DFT results

compound, case, method, remark, result
adsorbate-free Ru (0001) facet, "Cl atom (in CH3Cl2Si; bonded to Si, and to Ru of the surface; one of 2 alike) of reacted SiMeCl3 (split into CH3Cl2Si (on Ru) and Cl (on Ru)), θ = 0.99 nm⁻²", r2SCAN+rVV10, other products may be lower, interatomic distance between bonded Cl and Si atoms 2.20 angstrom; adsorbate–surface Cl–Ru bond length 2.52 angstrom; vertical distance above the highest heavy atom of the adsorbate-free surface 2.5 angstrom
"Si(100)-p(2×2) (clean, buckled dimers)", "Cl atom (bonded to Si; one of 2 alike) of intact adsorbed SiCl2, θ = 0.85 nm⁻²", r2SCAN+rVV10, "at best metastable, as a reacted form is lower", interatomic distance between bonded Cl and Si atoms 2.05 angstrom; vertical distance above the highest heavy atom of the adsorbate-free surface 2.8 angstrom